Computed values

WMoTe4 (P-6m2) was studied in r2SCAN+rVV10, where its Hill-averaged shear modulus G_H equals 31.05 GPa, its Young's modulus (Voigt–Reuss–Hill average) equals 73.99 GPa, its elastic stiffness coefficient c11 equals 134.0 GPa, its elastic stiffness coefficient c12 equals 29.95 GPa and its elastic stiffness coefficient c13 equals 11.28 GPa. Within rev-vdW-DF2, ScGe2SbSe5 (P3m1) (remark: doubtful) is found to have an electron effective mass m* of 0.58 m_e. Within SevenNet-0 (machine-learned potential), Hf2NbGeO8 (C2/m) is found to have a lowest ω_opt(Γ) (< 0 if imaginary) of -160.2 cm^-1. Within DFT (PBEsol), Y2AlN3 (R3) is found to have a theoretical E_g of 2.46 eV. Sc2GaAlO6 (R3) (ε_biax = -3% in the (0001) plane) was studied in DFT (PBEsol) (remark: doubtful), where its hole conductivity effective mass (directional harmonic mean) equals 4.133 m_e. Within DFT (r2SCAN), fluorite-type PtGa2 (Fm-3m) is found to have an E_f of -0.65 eV/atom. YLuIn2O6 (I-42m) was studied in MACE-MPA-0+D3(BJ) (machine-learned potential) (remark: without LO-TO splitting), where its top zone-centre optical mode equals 834 cm^-1. Y5AlP6 (P-6m2) was studied in PET-MAD-S 1.6+D3(BJ) (machine-learned potential), where its lowest ω_opt(Γ) (< 0 if imaginary) equals 43.40 cm^-1.